First-principles data

Formula  Symmetry  System  Theory  Remark  Result
FrCsBaSrF$_{6}$  F-43m  -  MS1  doubtful  hole mass (harmonic mean over directions) 1.617 m_e
SnGe4SiN8  R3m  -  r2SCAN  -  hole mass (harmonic mean over directions) 0.730 m_e
AgCuHgSiS$_{4}$  I-4  -  HISS  doubtful  hole mass (harmonic mean over directions) 0.530 m_e
NaGaSe$_{2}$  I-42d  -  mTASK  -  hole mass (harmonic mean over directions) 0.749 m_e
Rb2NaLiTe2  P-4m2  -  mTASK  doubtful  hole mass (harmonic mean over directions) 1.159 m_e
RbIrS$_{2}$  R3m  -  r2SCAN  -  hole mass (harmonic mean over directions) 0.969 m_e
Li$_{6}$SbAs  P4/mmm  1 + 1 superlattice  rMS-RPBEl  -  hole mass (harmonic mean over directions) 0.316 m_e
CdY2O4  Cmcm  -  r2SCAN+D3(BJ)  doubtful  hole mass (harmonic mean over directions) 1.598 m_e
Ca2In2O5  I-42m  -  PBEsol  -  hole mass (harmonic mean over directions) 1.713 m_e; shear modulus (Hill average) 34.08 GPa; Young's modulus (Hill average) 92.69 GPa; elastic constant C11 121.9 GPa; elastic constant C12 88.82 GPa
LaGaOSe2  Pbcm  -  LDA  -  hole mass (harmonic mean over directions) 0.413 m_e
half-Heusler NbFeBi  -  -  TASK  -  hole mass (harmonic mean over directions) 0.985 m_e
Mg$_{3}$ZnSe$_{4}$  P-43m  -  GLLB-SC  -  hole mass (harmonic mean over directions) 0.530 m_e